Simulation summary

| Formula | Symmetry | Case | Theory | Result |
|---|---|---|---|---|
| hcp technetium(10-10) slab | #194 | slab thickness = 9.4 Å | DFT-PBEsol | mean distance to the nearest neighbour 2.642 Å; distance between the film's outermost nuclei 7.639 Å; shortest distance between two atoms 2.613 Å |
| NbMoAs2(11-20) slab | #187 | slab thickness = 7.9 Å | DFT-PBEsol | mean distance to the nearest neighbour 2.513 Å; distance between the film's outermost nuclei 7.158 Å; shortest distance between two atoms 2.399 Å |
| PtCu2Al2 | - | thin (001)-oriented layer, thickness ≈ 13 Å, indexed as {110} in the underlying tetragonal cell, Co substituted for the outermost Cu | DFT-PBE | mean distance to the nearest neighbour 2.487 Å; height between the outermost atoms 11.71 Å; distance from a replaced site to the nearest atom of the rest of the film 2.359 Å |
| silver indium telluride (AgInTe2) | #160 | (11-20) facet, slab thickness = 9.2 Å | DFT-PBEsol | mean distance to the nearest neighbour 2.735 Å; distance between the film's outermost nuclei 7.935 Å; shortest distance between two atoms 2.685 Å |
| W5S6Se4 | Cm | sheet, 1 layer | PBE+D3(BJ) | mean distance to the nearest neighbour 2.440 Å; height between the outermost atoms 3.596 Å; lattice constant a 3.210 Å; lattice constant b 27.75 Å |
| HfZrTaSe6 | P312 | sheet, 2 layers | PBE+D3(BJ) | mean distance to the nearest neighbour 2.623 Å; height between the outermost atoms 9.339 Å; mean spacing of the layers 6.084 Å |
| tetradymite (Bi2Te2S) | #166 | nanosheet, 2-layer slab | r²SCAN+D3(BJ) | mean distance to the nearest neighbour 3.015 Å; height between the outermost atoms 17.21 Å; mean spacing of the layers 10.18 Å |
| LaGa2 | - | (11-20) film, about 8 Å thick, with Cu for the outermost Ga | DFT-PBEsol | mean distance to the nearest neighbour 2.625 Å; height between the outermost atoms 6.109 Å; distance from a replaced site to the nearest atom of the rest of the film 2.380 Å |
| Ge4Se3S | - | nanosheet | DFT-PBE | mean distance to the nearest neighbour 2.492 Å; height between the outermost atoms 2.594 Å; lattice constant a 7.850 Å; lattice constant b 8.534 Å; mean distance from Se to its 3 nearest neighbours 2.622 Å; mean distance from S to its 3 nearest neighbours 2.473 Å |
| L12 AuCu3(111) slab | #221 | slab thickness = 6.5 Å | DFT-PBEsol | mean distance to the nearest neighbour 2.583 Å; distance between the film's outermost nuclei 4.378 Å; shortest distance between two atoms 2.557 Å |
| delafossite PtCoO2(11-20) slab | - | slab thickness = 7.0 Å | DFT-PBEsol | mean distance to the nearest neighbour 1.886 Å; distance between the film's outermost nuclei 5.589 Å; shortest distance between two atoms 1.836 Å |
| MnZnSe2(10-10) slab | #164 | slab thickness = 9.8 Å | DFT-PBEsol | mean distance to the nearest neighbour 2.604 Å; distance between the film's outermost nuclei 8.724 Å; shortest distance between two atoms 2.580 Å |
| rock-salt TaC | Fm-3m | (110) surface, 7.9 Å film | DFT-PBEsol | mean distance to the nearest neighbour 2.143 Å; distance between the film's outermost nuclei 6.314 Å; shortest distance between two atoms 2.083 Å |
| TaNbP2(100) slab | #44 | slab thickness = 5.0 Å | DFT-PBE | mean distance to the nearest neighbour 2.458 Å; distance between the film's outermost nuclei 3.354 Å; shortest distance between two atoms 2.370 Å |
| BaSrCuO2Br(11-20) slab | #160 | slab thickness = 8.2 Å | DFT (LDA) | mean distance to the nearest neighbour 2.175 Å; distance between the film's outermost nuclei 6.375 Å; shortest distance between two atoms 1.759 Å |
| PtPdSi2 | Pmn21 | (100) surface, 5.3 Å film | DFT-PBE | mean distance to the nearest neighbour 2.402 Å; distance between the film's outermost nuclei 3.368 Å; shortest distance between two atoms 2.384 Å |
| cupric oxide (CuO) | - | thin (101)-oriented layer, ca. 8 Å thick, outermost oxygen exchanged for selenium | DFT-PBEsol | mean distance to the nearest neighbour 1.966 Å; height between the outermost atoms 7.956 Å; distance from a replaced site to the nearest atom of the rest of the film 2.245 Å |
| HfZrN2 | C2/m | (010) surface, 4.8 Å film | DFT-PBEsol | mean distance to the nearest neighbour 2.190 Å; distance between the film's outermost nuclei 3.099 Å; shortest distance between two atoms 2.156 Å |
| Cs2TiPCl | P-6m2 | (11-20) surface, 4.3 Å film | DFT-PBEsol | mean distance to the nearest neighbour 2.922 Å; distance between the film's outermost nuclei 2.415 Å; shortest distance between two atoms 2.321 Å |
| hafnium oxide (HfO2) | - | thin (100)-oriented layer, ca. 9 Å thick, outermost hafnium exchanged for zirconium | DFT (LDA) | mean distance to the nearest neighbour 2.047 Å; height between the outermost atoms 7.210 Å; distance from a replaced site to the nearest atom of the rest of the film 2.005 Å |
| Ba3Cd2Sb4(010) slab | #12 | slab thickness = 4.9 Å | DFT-PBE | mean distance to the nearest neighbour 3.040 Å; distance between the film's outermost nuclei 2.880 Å; shortest distance between two atoms 2.831 Å |
| magnesium metasilicate (MgSiO3) | #12 | (100) facet, slab thickness = 15.5 Å | DFT-PBEsol | mean distance to the nearest neighbour 1.775 Å; distance between the film's outermost nuclei 14.42 Å; shortest distance between two atoms 1.624 Å |
| rutile TiO2 | P42/mnm | (100) surface, 4.6 Å film | DFT-PBEsol | mean distance to the nearest neighbour 1.818 Å; distance between the film's outermost nuclei 4.093 Å; shortest distance between two atoms 1.809 Å |
| HfTiGeSi3(100) slab | #5 | slab thickness = 6.5 Å | DFT-PBE | mean distance to the nearest neighbour 2.597 Å; distance between the film's outermost nuclei 4.475 Å; shortest distance between two atoms 2.544 Å |